{"formula": "protonolysis reaction Ti(CH₃)Cl₃(g) + N₂H₄(g) → Ti(NH₂NH)Cl₃(g) + CH₄(g)", "xc": "ωB97X-D3(BJ)", "ΔS_rxn at 298 K and 1 bar [J/(mol K)]": -26.4, "ZPE contribution to the enthalpy of reaction [kJ mol⁻¹]": -0.4}
{"formula": "IrF₅ + GeH₃F abstraction channel of the gas-phase IrF₆ + GeH₃ reaction", "xc": "ωB97X-D3(BJ)", "remark": "a ground state's spin is unsure", "ΔS_rxn at 298 K and 1 bar [J/(mol K)]": 36.6, "ZPE contribution to the enthalpy of reaction [kJ mol⁻¹]": 3.9}
{"formula": "gas-phase reaction Hf(MeCp)2(CH3)2 + cyclo[NHSiH2NHSiH2] → Hf(NHSiH2NHSiH2(cyclo[C(CH3)CHCHCHCH]))(MeCp)(CH3)2", "case": "second reactant: a molecular model of a silazane ring of two Si; surface modeled: silicon nitride", "xc": "ωB97X-D3(BJ)", "remark": "the new group bends back onto the metal, which a surface may not allow; a structure keeps a stray imaginary mode", "ΔS_rxn at 298 K and 1 bar [J/(mol K)]": -161.5, "ZPE contribution to the enthalpy of reaction [kJ mol⁻¹]": 3.4}
{"formula": "the gas-phase abstraction AlF3 + GeH3 → AlF2 + GeH3F", "xc": "ωB97X-D3(BJ)", "ΔS_rxn at 298 K and 1 bar [J/(mol K)]": 10.1, "ZPE contribution to the enthalpy of reaction [kJ mol⁻¹]": 5.0}
{"formula": "gas-phase protolysis Al(CH₃CH(CH₃)O)(CH₃)₂ + CH₃CH₂OH → Al(CH₃CH₂O)(CH₃)₂ + CH₃CH(CH₃)OH", "xc": "ωB97X-D3(BJ)", "ΔS_rxn at 298 K and 1 bar [J/(mol K)]": 3.4, "ZPE contribution to the enthalpy of reaction [kJ mol⁻¹]": 0.6}
{"formula": "protonolysis reaction ZrHF₃(g) + H₂(g) → ZrH₂F₂(g) + HF(g)", "xc": "ωB97X-D3(BJ)", "ΔS_rxn at 298 K and 1 bar [J/(mol K)]": 23.7, "ZPE contribution to the enthalpy of reaction [kJ mol⁻¹]": 7.8}
{"formula": "gas-phase abstraction Rh(MeCp)(chd) + CH3 → Rh(cyclo[C(CH2)CHCHCHCH])(chd) + CH4", "case": "chd: 1,3-cyclohexadiene", "xc": "ωB97X-D3(BJ)", "ΔS_rxn at 298 K and 1 bar [J/(mol K)]": -7.0, "ZPE contribution to the enthalpy of reaction [kJ mol⁻¹]": 3.4}
{"formula": "ligand redistribution WH₂(O)F₂(g) + SiH₄(g) → WH₃(O)F(g) + SiH₃F(g)", "xc": "ωB97X-D3(BJ)", "ΔS_rxn at 298 K and 1 bar [J/(mol K)]": 13.2, "ZPE contribution to the enthalpy of reaction [kJ mol⁻¹]": 3.5}
{"formula": "protonolysis reaction WO(OH)₂F₂(g) + H₂O(g) → WO(OH)₃F(g) + HF(g)", "xc": "ωB97X-D3(BJ)", "ΔS_rxn at 298 K and 1 bar [J/(mol K)]": -14.7, "ZPE contribution to the enthalpy of reaction [kJ mol⁻¹]": -2.0}
{"formula": "bimolecular gas-phase abstraction step F + SiH₂I₂ → SiHI₂ + HF", "xc": "ωB97X-D3(BJ)", "ΔS_rxn at 298 K and 1 bar [J/(mol K)]": 24.4, "ZPE contribution to the enthalpy of reaction [kJ mol⁻¹]": 0.2}
{"formula": "GeCl₃ + GeH₃Cl abstraction channel of the gas-phase GeCl₄ + GeH₃ reaction", "xc": "ωB97X-D3(BJ)", "ΔS_rxn at 298 K and 1 bar [J/(mol K)]": 21.5, "ZPE contribution to the enthalpy of reaction [kJ mol⁻¹]": 6.6}
{"formula": "the gas-phase reaction MoO2Br2 + Si(OH)3(Si(OH)3) → MoO2(Si(OH)3)Br + SiBr(OH)3", "case": "second reactant: a molecular model of an oxygen vacancy, which is an Si-Si bond; surface modeled: silica", "xc": "ωB97X-D3(BJ)", "remark": "a species has a lower, rearranged form", "ΔS_rxn at 298 K and 1 bar [J/(mol K)]": 23.3, "ZPE contribution to the enthalpy of reaction [kJ mol⁻¹]": -2.9}